Formula & Space group & System & Method & Remark & Lowest plasmon energy for the most conductive or the average polarisation [eV] \\
\hline
cubic perovskite strontium chromite & Pm$\bar{3}$m, No. 221 & - & r2SCAN, for the best-conducting or the mean polarisation & - & 1.21 \\
Ta$_{2}$Mo & I4/mmm, No. 139 & - & r2SCAN+rVV10, for the best-conducting or the mean polarisation & above a zero of ε1 at 1.81 eV that is too damped to count & 14.52 \\
Hf$_{2}$Pd & I4/mmm, No. 139 & wavelength: 633, thickness: 10 & r2SCAN, for the best-conducting or the mean polarisation & above a zero of ε1 at 1.03 eV that is too damped to count & 13.85 \\
LaAu$_{2}$Bi & P6$_{3}$/mmc, No. 194 & - & r2SCAN, for the best-conducting or the mean polarisation & above a zero of ε1 at 1.27 eV that is too damped to count & 10.96 \\
TaZn$_{2}$Ga & P4/mmm, No. 123 & - & r2SCAN, for the best-conducting or the mean polarisation & above a zero of ε1 at 1.22 eV that is too damped to count & 16.41 \\
Cr$_{2}$Mn$_{3}$Ga & P$\bar{3}$m1, No. 164 & - & r2SCAN, for the best-conducting or the mean polarisation & above a zero of ε1 at 1.91 eV that is too damped to count & 14.96 \\
κ-Hf$_{9}$W$_{4}$S & - & - & r2SCAN, for the best-conducting or the mean polarisation & above a zero of ε1 at 0.60 eV that is too damped to count & 20.62 \\
Ti$_{2}$TlC MAX phase & - & - & r2SCAN, for the best-conducting or the mean polarisation & above a zero of ε1 at 0.60 eV that is too damped to count & 12.17 \\
FeSn2 & P6222 & wavelength: 555, thickness: 200 & r2SCAN, for the best-conducting or the mean polarisation & above a zero of ε1 at 2.32 eV that is too damped to count & 14.99 \\
Sc$_{11}$Mg$_{9}$Rh$_{4}$ & Cmmm, No. 65 & - & r2SCAN, for the best-conducting or the mean polarisation & - & 12.12 \\
AgMg$_{3}$Se$_{4}$ & Pm$\bar{3}$m, No. 221 & - & r2SCAN+rVV10, for the best-conducting or the mean polarisation & - & 1.24 \\
TaNi2 & I4/mmm & - & r2SCAN, for the best-conducting or the mean polarisation & above a zero of ε1 at 0.96 eV that is too damped to count & 16.97 \\
La$_{4}$Te$_{3}$ & I$\bar{4}$3d, No. 220 & - & r2SCAN+rVV10, for the best-conducting or the mean polarisation & above a zero of ε1 at 2.43 eV that is too damped to count & 12.09 \\
Y$_{6}$TaO$_{12}$ & R$\bar{3}$, No. 148 & - & r2SCAN+rVV10, for the best-conducting or the mean polarisation & - & 1.03 \\
SrCo$_{2}$As$_{2}$ & I4/mmm, No. 139 & - & r2SCAN, for the best-conducting or the mean polarisation & above a zero of ε1 at 0.91 eV that is too damped to count & 15.54 \\
BaCu$_{4}$O$_{4}$ & P4/nbm, No. 125 & - & r2SCAN, for the best-conducting or the mean polarisation & above a zero of ε1 at 0.64 eV that is too damped to count & 20.54 \\
Hf$_{2}$CoIn & C2/m, No. 12 & - & r2SCAN, for the best-conducting or the mean polarisation & above a zero of ε1 at 2.19 eV that is too damped to count & 15.71 \\
Pd3Ge4 & R-3m & - & r2SCAN+rVV10, for the best-conducting or the mean polarisation & - & 16.75 \\
TiZnGa$_{2}$ & P4/mmm, No. 123 & - & r2SCAN, for the best-conducting or the mean polarisation & above a zero of ε1 at 1.07 eV that is too damped to count & 15.28 \\
Sc$_{5}$P$_{3}$ & P6$_{3}$/mcm, No. 193 & - & r2SCAN+rVV10, for the best-conducting or the mean polarisation & above a zero of ε1 at 1.03 eV that is too damped to count & 17.25 \\
Mn$_{3}$FeAl$_{4}$ & P4/mmm, No. 123 & - & r2SCAN, for the best-conducting or the mean polarisation & above a zero of ε1 at 2.17 eV that is too damped to count & 17.53 \\
YCuSb$_{2}$ & P4/nmm, No. 129 & - & r2SCAN, for the best-conducting or the mean polarisation & above a zero of ε1 at 2.08 eV that is too damped to count & 15.15 \\
HfCoSi & Pnma, No. 62 & - & r2SCAN, for the best-conducting or the mean polarisation & above a zero of ε1 at 0.27 eV that is too damped to count & 19.78 \\
Sc2RuAl3 & P63/mmc & - & r2SCAN, for the best-conducting or the mean polarisation & above a zero of ε1 at 0.33 eV that is too damped to count & 16.57 \\
Sc7P3 & P63mc & - & r2SCAN+rVV10, for the best-conducting or the mean polarisation & above a zero of ε1 at 0.18 eV that is too damped to count & 16.30 \\
ZrTaSb & Pnma & - & r2SCAN, for the best-conducting or the mean polarisation & above a zero of ε1 at 1.34 eV that is too damped to count & 18.50 \\
Ti3Mo & Cmcm & - & r2SCAN, for the best-conducting or the mean polarisation & above a zero of ε1 at 2.29 eV that is too damped to count & 10.35 \\
Na$_{8}$Ag$_{3}$ & R$\bar{3}$m, No. 166 & - & r2SCAN+rVV10, for the best-conducting or the mean polarisation & - & 7.14 \\
Nb$_{4}$AlC$_{3}$ MAX phase & - & - & r2SCAN, for the best-conducting or the mean polarisation & above a zero of ε1 at 0.87 eV that is too damped to count & 22.31 \\
BaPtGe$_{3}$ & I4mm, No. 107 & - & r2SCAN, for the best-conducting or the mean polarisation & above a zero of ε1 at 2.08 eV that is too damped to count & 12.93 \\
Ca$_{2}$NiSi & R3m, No. 160 & - & r2SCAN, for the best-conducting or the mean polarisation & above a zero of ε1 at 3.82 eV that is too damped to count & 11.70 \\
UNiZn & P$\bar{6}$2m, No. 189 & - & r2SCAN, for the best-conducting or the mean polarisation & - & 14.46 \\